First-principles data

Task: estimate the LDA (VWN) result for TiNiSi₂ (space group P4/mmm) (ε_biax = +2% in the (001) plane, all other strains zero).
Answer: calculated bandgap 0.00 eV

Q: What does WC give for HfZrTi₂Si₄ (space group Pmmm)?
A: The density of states within about 0.2 eV of the Fermi energy is 0.553 states/eV per atom.

Task: estimate the PBEsol result for CsBa (space group C2/m).
Answer: smallest first-neighbour distance of cesium 4.398 angstrom and maximum first-shell Cs–neighbour separation r_max 5.158 angstrom

Q: What does r²SCAN give for Ti (titanium) (space group Fm3̄m)?
A: The density of states within about 0.2 eV of the Fermi energy is 1.507 states/eV per atom and the mean Fermi speed is 3.659 10⁵ m/s.

Task: estimate the PET-MAD-S 1.6+D3(BJ) (machine-learned potential) result for WMo₂S₆ (space group Cm) (+1.5% biaxial strain parallel to (001)).
Answer: E(ε) − E(0) 7.486 meV/atom and mean in-plane stress σ_∥ (positive = tensile) 4.361 GPa

Task: estimate the SevenNet-l3i5 (machine-learned potential) result for SrTaNb₂O₆ (space group Amm2) (-0.8% uniaxial strain parallel to [001]).
Answer: volume 13.1 A^3/atom

Q: What does PET-OMat-S (machine-learned potential) give for VTaSi₂ (space group Pmmm)?
A: The formation energy is -0.23 eV/atom.

Task: estimate the PBEsol result for Ba₂ZrTiO₆ (space group Fm3̄m) (Fm-3m starting geometry).
Answer: lowest optical-branch frequency at the BZ center (negative for an imaginary mode) 119.1 1/cm, ⟨ε_∞⟩ 5.700, n_avg (long-wavelength limit, mean over directions) 2.388 and extraordinary minus ordinary refractive index 0.000